Computed values

Within optPBE-vdW, trigonal Ga2Al6N7P (#156) is found to have a mean density of states in a window of roughly ±0.4 eV centred on EF of 0.061 states/eV per atom.

Within DFT-PBEsol, the (110) surface of TiCu2Al (Fm-3m) (8.4 Å film) is found to have a WF of 4.60 eV.

Within PET-OMat-S (machine-learned potential), tetragonal Co3PdNi2 (#123) (remark: without LO-TO splitting) is found to have a top zone-centre optical mode of 248 cm⁻¹.

In substituting for Ta in TaCo2Al (Fm-3m) (1 in 8) was studied in r²SCAN+rVV10, where its substitutional energy equals 1.64 eV.

AgCu3 (R-3m) was studied in DFT-r2SCAN, where its mean density of states in a window of roughly ±0.2 eV centred on EF equals 0.279 states/eV per atom.

Within DFT-PBEsol, a neutral vacant Rh site in tetragonal Mg2Rh2Si (#127) (pure-element reservoirs, 40-atom supercell) is found to have an E_form of 2.09 eV.

Ge (I4/mmm) was studied in GFN1-xTB (tight binding), where its Γ-point frequency of the computational cell's topmost phonon branch equals 239.4 cm⁻¹.

Within MACE-MPA-0 (machine-learned potential), tetragonal AuCu2Zn (100) (#119) (d_slab = 3.8 Å) is found to have a γ_surf of 1.12 J/m².

TaCo3 (P63/mmc) was studied in DFT-PBEsol, where its mean density of states in a window of roughly ±0.4 eV centred on EF equals 1.087 states/eV per atom.

Within DFT-HSE06, half-Heusler GdPdBi (110) (d_slab = 4.7 Å) is found to have a net magnetic moment μ of 2.33 μB/atom.

A neutral vacant Sb site in tetragonal La2YSb2 (#127) (pure-element reservoirs, 30-atom supercell) was studied in optB88-vdW (remark: doubtful: it includes the strain energy of another functional's geometry), where its E_form equals 3.76 eV.

monoclinic VPt2S3Se3 (#8) was studied in HSE06+D3(BJ), where its maximum local spin moment equals 1.297 Bohr magnetons.

Within GAM, a Zn-for-Co substitution in double perovskite Sr2CoNbO6 (#225) (1 in every 4 substituted) (remark: doubtful: the cells may be in different spin or electronic states, so their differences needn't come from the stated change) is found to have a substitutional energy of -2.23 eV.

Within MACE-MPA-0 (machine-learned potential), Bi5AsSb2Se4Te8 (Pm) (remark: doubtful: it includes the strain energy of another functional's geometry) is found to have an alloy formation enthalpy from the R3m parent compounds Bi3SbSe2Te4 and As3SbSe2Te4 of 7.458 meV/atom.

Within N12, orthorhombic Ru3B (110) (#63) (d_slab = 13.3 Å) (remark: doubtful: it includes the strain energy of another functional's geometry) is found to have a γ_surf of 3.70 J/m².

Within DFT-r2SCAN, monoclinic Pd3AgZn (001) (#12) (d_slab = 21.1 Å) is found to have a mean density of states in a window of roughly ±0.2 eV centred on EF of 0.363 states/eV per atom.